With r²SCAN on HSE06 geometries, we obtain for Li on Zn's site next to a vacancy of O in InGaZnO4 (P2/m) (Ga and Zn ordered in rows, charge 0, spin 1/2, on the O site with 3 In and 1 Zn at a mean 2.12 Å, about Cs symmetry, nucleus: Zn with 4 O at 1.97 to 2.03 Å, 4.85 Å from the atom with the most spin) (remark: this charge is never the stable one) a quadrupole coupling eQVzz/h of ⁶⁷Zn of 5.89 MHz and a net spin on the atom (in its Voronoi cell) of 0.006 electrons.
Calculations on an Ag substitutional on Zn (Ag_Zn) in wurtzite ZnO (charge 0, spin 1/2, about C3v symmetry, nucleus: Zn with 4 O at 1.94 to 1.98 Å, 3.3 Å from the atom with the most spin, mean of 6 alike) with DD-PBE0 on HSE06 geometries yield a quadrupole coupling eQVzz/h of ⁶⁷Zn of -5.51 MHz and a net spin on the atom (in its Voronoi cell) of -0.001 electrons.